Sb2OSe2 in Cmc21 / r²SCAN / calculated band gap Eg: 0.60 eV
MgIn2SiN4 in I-42m / HSE06 / calculated band gap Eg: 2.45 eV